Simulation summary

According to r2SCAN, the (201) surface of MnGa4 (space group Pnnm) has a specific surface energy of 0.8 J m-2. At the r2SCAN level, the (100) surface of TlCu2Se2S (space group Cmc21) shows a specific surface energy of 0.3 J m-2. At the r2SCAN level, the (10-10) facet of FeCo3Al2 intermetallic (space group P-3m1, trigonal) shows a specific surface energy of 2.6 J m-2. According to r2SCAN, the (210) surface of SnB4O7 (space group Pmn21) has a specific surface energy of 0.8 J m-2. According to r2SCAN, the (210) facet of LiPtZn3 intermetallic (space group P213, cubic) has a specific surface energy of 1.1 J m-2. At the r2SCAN level, the (170) facet of vanadium cobalt boride VCoB3 (space group Cmcm, orthorhombic) (no spin) shows a specific surface energy of 2.9 J m-2. According to r2SCAN, the (010) CrB-type vanadium monoboride surface (space group Cmcm, orthorhombic) has a specific surface energy of 4.1 J m-2. According to r2SCAN, the (211) surface of pyrite-type NiAs2 (space group Pa-3) (no spin) has a specific surface energy of 1.1 J m-2. According to r2SCAN, the (1-21) surface of CaH4As2O8 (space group P-1) has a specific surface energy of 0.4 J m-2. At the r2SCAN+rVV10 level, the (0001) facet of thallium lanthanum selenide TlLaSe2 (space group R-3m, rhombohedral) (remark: may be polar) shows a specific surface energy of 0.8 J m-2. At the r2SCAN level, the (331) surface of Cu6ZnSi (space group Fm-3m) shows a specific surface energy of 1.5 J m-2. According to r2SCAN, the (100) facet of magnesium aluminum telluride MgAl2Te4 (space group I-4, tetragonal) has a specific surface energy of 0.5 J m-2.